Computed values

With DFT (r2SCAN), we obtain for orthorhombic Sc$_{3}$Sn$_{5}$ [#70] a reflectance (450 nm) of 53 %, a reflectance (550 nm) of 56 %, a reflectance (633 nm) of 57 % and a reflectance (650 nm) of 57 %.

Calculations on monoclinic LaCuAu$_{11}$ [#12] with DFT (r2SCAN) yield a reflectance (450 nm) of 49 %, a reflectance (550 nm) of 59 %, a reflectance (633 nm) of 66 % and a reflectance (650 nm) of 68 %.

Calculations on tetragonal La$_{2}$Pt$_{4}$AuAl$_{3}$ [#115] with DFT (r2SCAN) yield a reflectance (450 nm) of 40 %, a reflectance (550 nm) of 49 %, a reflectance (633 nm) of 57 % and a reflectance (650 nm) of 58 %.

Calculations on orthorhombic YNiAl$_{4}$ [#51] with DFT (r2SCAN) yield a reflectance (450 nm) of 58 %, a reflectance (550 nm) of 61 %, a reflectance (633 nm) of 62 % and a reflectance (650 nm) of 62 %.

With DFT (r2SCAN), we obtain for orthorhombic MgRh$_{6}$Zn$_{5}$ [#71] a reflectance (450 nm) of 50 %, a reflectance (550 nm) of 45 %, a reflectance (633 nm) of 45 % and a reflectance (650 nm) of 48 %.

Calculations on Zr2RuGa8 [P4/mmm] with DFT (r2SCAN) yield a reflectance (450 nm) of 54 %, a reflectance (550 nm) of 50 %, a reflectance (633 nm) of 54 % and a reflectance (650 nm) of 54 %.

With DFT (r2SCAN), we obtain for hexagonal Mg$_{6}$HgCd$_{2}$ [#189] a reflectance (450 nm) of 85 %, a reflectance (550 nm) of 84 %, a reflectance (633 nm) of 84 % and a reflectance (650 nm) of 84 %.

Calculations on hexagonal HfRhGe [#189] with DFT (r2SCAN) yield a reflectance (450 nm) of 48 %, a reflectance (550 nm) of 47 %, a reflectance (633 nm) of 49 % and a reflectance (650 nm) of 49 %.

Calculations on trigonal La$_{3}$Zn$_{2}$Al [#164] with DFT (r2SCAN) yield a reflectance (450 nm) of 63 %, a reflectance (550 nm) of 61 %, a reflectance (633 nm) of 58 % and a reflectance (650 nm) of 59 %.

Calculations on monoclinic Ba$_{5}$SnCl$_{5}$ [#12] with r²SCAN+rVV10 yield a reflectance (450 nm) of 14 %, a reflectance (550 nm) of 17 %, a reflectance (633 nm) of 19 % and a reflectance (650 nm) of 19 %.

With DFT (r2SCAN), we obtain for Li4Au5 [I4/mmm] a reflectance (450 nm) of 56 %, a reflectance (550 nm) of 67 %, a reflectance (633 nm) of 70 % and a reflectance (650 nm) of 71 %.

Calculations on Pd5AlI2 [I4/mmm] with r²SCAN+rVV10 yield a reflectance (450 nm) of 48 %, a reflectance (550 nm) of 56 %, a reflectance (633 nm) of 56 % and a reflectance (650 nm) of 56 %.